Q: What does PBEsol give for Hg4Zn4S3Te5 (space group No. 156)?
A: The lattice constant a is 4.258 Å, the lattice constant c is 28.25 Å, the density is 6.729 g/cm³, the mean distance to the nearest neighbour is 2.557 Å, the shortest distance from Hg to its first shell of neighbours is 2.514 Å and the longest distance from Hg to its first shell of neighbours is 2.801 Å.

Q: What does PBEsol+SOC give for ZrMo5N6 (space group No. 12)?
A: The density of states within about 0.4 eV of the Fermi level is 0.388 states/eV per atom.